{"formula": "α-quartz silica", "case": "pair made of Si-site Mg and Si-site Mg, charge -2, atom: O with 1 O at 1.50 Å and 2 Mg at 1.99 to 2.03 Å, 1.7 Å from the defect", "xc": "r2SCAN ΔSCF", "remark": "such values missed their lab check", "O 1s BE shift due to initial-state effects, relative to the perfect lattice [eV]": -1.19}
{"formula": "In-Zn-O in the amorphous phase (In:Zn at. ratio 1:1)", "case": "Zn atom (bonded to 4 O at 1.90 to 2.07 Å), defect-free, quenched sample 4", "xc": "r2SCAN with semicore states", "remark": "such values missed their lab check; a learned potential made the glass", "zinc-67 quadrupolar coupling C_Q [MHz]": 16.9}
{"formula": "XeF2 on the unhydroxylated, clean rutile SnO2(110) slab", "case": "coverage 0.78 per nm², intact", "xc": "r2SCAN+rVV10", "remark": "at best metastable, as a reacted form is lower in r2SCAN+rVV10", "deformation energy of the surface [eV]": 0.15, "deformation energy of the adsorbate [eV]": 0.19, "interaction energy of the deformed adsorbate and surface [eV]": -1.61, "nonlocal correlation contribution to the adsorption energy (dispersion) [eV]": -0.27, "ΔZPVE upon adsorption [eV]": 0.02, "highest adsorbate harmonic frequency [cm⁻¹]": 572}
{"formula": "aluminum nitride", "sg": "P63mc, no. 186", "case": "ordered alloy formed by replacing 1 out of every 8 Al atoms with Mg, wurtzite structure, neutral Al7MgN8 cell of symmetry P3m1, in shear on (10-10) along [-12-10], other stresses relaxed", "xc": "r²SCAN", "interatomic distance of the most elongated Al-N neighbor pair at 17.5% applied shear strain [angstrom]": 1.936, "interatomic distance of the most elongated Al-N neighbor pair at 21% applied shear strain [angstrom]": 1.936, "interatomic distance of the most elongated Al-N neighbor pair at 22.8% applied shear strain [angstrom]": 1.933, "interatomic distance of the most elongated Al-N neighbor pair at 24.5% applied shear strain [angstrom]": 1.926}
{"formula": "near-interfacial H_i defect in an a-Al2O3/a-InGaZn4O7 stack", "case": "3.9 Å into the amorphous Al2O3 from interface 1, bonded to 1 O at charge +1, bonded to 2 Al at charge -1", "xc": "HSE", "remark": "one site in one model; one charge is only metastable; this method missed its lab check; includes rebonding", "charge transition level above the a-InGaZn4O7 VBM for 0 → +1, at the fixed geometry of the initial charge state [eV]": 0.30, "relaxation energy after the vertical transition from charge 0 to +1 [eV]": 5.24, "ΔQ (+1/0) [amu^½ Å]": 11.0}
{"formula": "*Al(CH3)3Cl + *TaCl4 → *Al(CH3)2Cl + *Ta(CH3)Cl4 on Al-terminated Al3Ta(110)", "xc": "harmonic transition-state theory on optB88-vdW//rev-vdW-DF2", "remark": "the same calculation in rev-vdW-DF2 missed its lab check on barriers; the program warned about an electronic state", "log10 of the site-normalized forward rate constant in s⁻¹ at unit coverages, 200 °C": -2.5, "log10 of the site-normalized forward rate constant in s⁻¹ at unit coverages, 300 °C": 0.0, "log10 of the site-normalized forward rate constant in s⁻¹ at unit coverages, 400 °C": 1.8}
{"formula": "InGaZnO4 in the amorphous state", "case": "In atom (bonded to 5 O at 2.03 to 2.54 Å), defect-free, quenched sample 5", "xc": "r²SCAN", "remark": "such values missed their lab check, which had only other elements; a learned potential made the glass", "¹¹⁵In quadrupole coupling C_Q (eQV_zz/h) [MHz]": 189, "quadrupole asymmetry parameter η": 0.37}
{"formula": "cubic BAs", "sg": "F-43m", "case": "C on B's site, neutral, 1 unpaired electron, 1e20 defects/cm³", "xc": "r2SCAN + T-matrix and Boltzmann transport", "remark": "this method missed its lab check; leaves out scattering by the defect's spin or reorientation; rough, as its electronic state depends on the k-points; sensitive to a small gap between the defect's levels", "phonon thermal conductivity at 300 K with the defect's mass mismatch but unchanged force constants [W/mK]": 1450, "κL (300 K, defect IFC perturbation only) [W/mK]": 227}